DFT results

Task: estimate the r2SCAN result for the (Nᵢ + Ti(Hf)) complex in monoclinic hafnium oxide [P2₁/c] (spin state with total moment 0 μB for defect charge -1 and 1 μB for defect charge -2, metastable form of the defect at charge -2) (remark: one charge is never the lowest (negative U); this method missed its lab check).
Answer: ε(2−/−) − Ev 3.70 eV and Ec − ε(2−/−) 0.89 eV

Q: What does RPBE//rev-vdW-DF2 give for the reaction Ir(hfac)(CO)2* → Ir(CO)2* + hfac* on Ir(211) precovered with 2.2 B per nm² (1.82 nm² cell, hfac: hexafluoroacetylacetonate) (remark: DFT didn't follow the whole path; it binds differently on the clean surface)?
A: The difference in gas-referenced transition-state energy between the covered and clean surfaces (covered − clean) is 1.21 eV.

Q: What does RPBE give for a 4-atom Ag nanocluster on W(110) with O occupying threefold hollows in a (2×1) superstructure at 50% of a monolayer (no chemical reaction with the support) (remark: the same calculation in r2SCAN+rVV10 missed its lab check; a larger cell may hold a lower, longer shape)?
A: The E(heaped or upright) − E(flat-lying) is -0.61 eV.

Task: estimate the rev-vdW-DF2 result for the reaction Zr(C2H5)Cl3* → ZrCl3* + C2H5* on Al-terminated D023-ZrAl3(110).
Answer: transition-state Zr–C bond length for the bond being broken 4.01 Å, imaginary frequency of the transition state (magnitude, rigid slab) 65 cm⁻¹, total net Bader charge of the adsorbed species in the TS geometry -1.43 e and zero-point energy correction to the forward activation energy -0.05 eV